{"compound": "InGaZnO₄ in the amorphous phase", "system": "Zn atom (bonded to 4 O; to 5 O without the defect; 2.29 Å from the defect) at an O vacancy holding one H (charge +1; as H on metal; the missing O was bonded to 1 In, 1 Ga and 2 Zn; nearest metals Zn at 2.1 Å, Ga at 2.1 Å, In at 2.1 Å, Zn at 2.3 Å and Zn at 3.3 Å)", "method": "HSE06 on r²SCAN geometries", "remark": "such values missed their lab check; a learned potential made the glass", "nuclear quadrupole coupling constant C_Q of ⁶⁷Zn [MHz]": 30.2}
{"compound": "amorphous In-Ga-Zn oxide (In:Ga:Zn = 2:1:1)", "system": "Zn atom (bonded to 4 O; to 5 O without the defect; 3.45 Å from the defect) at interstitial H (charge -1; as a hydroxyl; nearest metals In at 2.5 Å, Zn at 2.6 Å, Ga at 2.6 Å, In at 2.6 Å and In at 3.0 Å)", "method": "LAK on r²SCAN geometries", "remark": "such values missed their lab check; a learned potential made the glass; it may ionize in a larger cell; metals trap two of the electrons, and in HSE06 such forms are almost never as stable as charge +1; includes a lasting rearrangement of the glass", "nuclear quadrupole coupling constant C_Q of ⁶⁷Zn [MHz]": 43.6}
{"compound": "amorphous In-Ga-Zn oxide (In:Ga:Zn = 5:1:6)", "system": "Zn atom (bonded to 4 O; 3.44 Å from the defect) at an O vacancy holding one H (charge -1; as H on metal; the missing O was bonded to 2 In and 2 Zn; nearest metals In at 1.6 Å, In at 1.9 Å, In at 2.5 Å, Zn at 2.5 Å and Zn at 2.8 Å)", "method": "r2SCAN", "remark": "such values missed their lab check; a learned potential made the glass; it may ionize in a larger cell; metals trap two of the electrons, and in HSE06 such forms are almost never as stable as charge +1; includes a lasting rearrangement of the glass; the sign means little, as η is near 1", "nuclear quadrupole coupling constant C_Q of ⁶⁷Zn [MHz]": 14.5, "η (EFG)": 0.95}
{"compound": "amorphous In-Ga-Zn oxide (In:Ga:Zn = 1:3:6)", "system": "Zn atom (bonded to 4 O at 1.91 to 2.13 Å), defect-free, quenched sample 1", "method": "r²SCAN with semicore states", "remark": "such values missed their lab check; a learned potential made the glass", "nuclear quadrupole coupling constant C_Q of ⁶⁷Zn [MHz]": 30.7}
{"compound": "amorphous In-Zn-O with In:Zn = 1:3", "system": "Zn atom (bonded to 4 O at 1.92 to 2.07 Å), pristine structure from quench run 1", "method": "LAK on r²SCAN geometries", "remark": "such values missed their lab check; a learned potential made the glass", "nuclear quadrupole coupling constant C_Q of ⁶⁷Zn [MHz]": -20.4}
{"compound": "amorphous phase of In-Ga-Zn-O with 3:2:1 cation stoichiometry", "system": "Zn atom (bonded to 4 O at 1.92 to 2.13 Å), pristine structure from quench run 2", "method": "HSE06 on r²SCAN geometries", "remark": "such values missed their lab check; a learned potential made the glass", "nuclear quadrupole coupling constant C_Q of ⁶⁷Zn [MHz]": 21.7}
{"compound": "amorphous phase of In-Ga-Zn-O with 1:1:2 cation stoichiometry", "system": "Zn atom (bonded to 4 O; 3.21 Å from the defect) at interstitial H (charge -1; as H on metal; nearest metals Zn at 1.6 Å, Zn at 1.9 Å, Zn at 2.6 Å, Ga at 2.8 Å and Zn at 3.2 Å)", "method": "r2SCAN", "remark": "such values missed their lab check; a learned potential made the glass; usually not the lowest form at this charge", "nuclear quadrupole coupling constant C_Q of ⁶⁷Zn [MHz]": 13.2, "η (EFG)": 0.62}
{"compound": "amorphous phase of In-Ga-Zn-O with 5:1:3 cation stoichiometry", "system": "Zn atom (bonded to 4 O; 3.27 Å from the defect) at interstitial H (charge +1; as a hydroxyl; nearest metals Zn at 2.6 Å, In at 2.8 Å, Zn at 2.8 Å, In at 2.9 Å and Ga at 3.0 Å)", "method": "r2SCAN", "remark": "such values missed their lab check; a learned potential made the glass; includes a lasting rearrangement of the glass", "nuclear quadrupole coupling constant C_Q of ⁶⁷Zn [MHz]": 28.5, "η (EFG)": 0.80}
{"compound": "amorphous In-Zn-O with In:Zn = 1:1", "system": "Zn atom (bonded to 4 O; 3.38 Å from the defect) at interstitial H (charge -1; as a hydroxyl; nearest metals Zn at 2.3 Å, In at 2.5 Å, In at 2.6 Å, In at 2.8 Å and In at 2.8 Å)", "method": "LAK on r²SCAN geometries", "remark": "such values missed their lab check; a learned potential made the glass; metals trap two of the electrons, and in HSE06 such forms are almost never as stable as charge +1; includes a lasting rearrangement of the glass", "nuclear quadrupole coupling constant C_Q of ⁶⁷Zn [MHz]": 27.8}
{"compound": "amorphous Ga-Zn-O with Ga:Zn = 1:2", "system": "Zn atom (bonded to 4 O at 1.93 to 2.03 Å), pristine structure from quench run 1", "method": "r²SCAN with semicore states", "remark": "such values missed their lab check; a learned potential made the glass", "nuclear quadrupole coupling constant C_Q of ⁶⁷Zn [MHz]": -14.9}
{"compound": "amorphous phase of In-Ga-Zn-O with 1:1:4 cation stoichiometry", "system": "Zn atom (bonded to 5 O; 3.78 Å from the defect) at an O vacancy holding one H (charge -1; as H on metal; the missing O was bonded to 1 In and 3 Zn; nearest metals Zn at 1.6 Å, Zn at 1.8 Å, In at 2.0 Å, Zn at 2.1 Å and Zn at 3.5 Å)", "method": "HSE06 on r²SCAN geometries", "remark": "such values missed their lab check; a learned potential made the glass; it may ionize in a larger cell; metals trap two of the electrons, and in HSE06 such forms are almost never as stable as charge +1", "nuclear quadrupole coupling constant C_Q of ⁶⁷Zn [MHz]": 31.4}